DFT results

(100) NbWMoSi6 surface (space group Fmm2), 6.8-Å-thick slab by DFT-PBEsol -> average nearest-neighbor distance ⟨dNN⟩ 2.558 Å, height difference between the highest and lowest nuclei in the film 4.661 Å, minimum atomic pair distance r_min 2.503 Å
(11-20) Nb2CoCuSn2 surface (space group P3m1), 8.7-Å-thick slab by DFT-PBEsol -> average nearest-neighbor distance ⟨dNN⟩ 2.524 Å, height difference between the highest and lowest nuclei in the film 7.094 Å, minimum atomic pair distance r_min 2.332 Å
GaAlBAs3 (space group P3m1), (11-20) surface, 9.6 Å film by DFT-r2SCAN -> average nearest-neighbor distance ⟨dNN⟩ 2.243 Å, height difference between the highest and lowest nuclei in the film 8.480 Å, minimum atomic pair distance r_min 2.032 Å
CoCuAl (space group P3m1), (11-20) surface, 5.3 Å film by DFT-PBE -> average nearest-neighbor distance ⟨dNN⟩ 2.405 Å, height difference between the highest and lowest nuclei in the film 4.262 Å, minimum atomic pair distance r_min 2.348 Å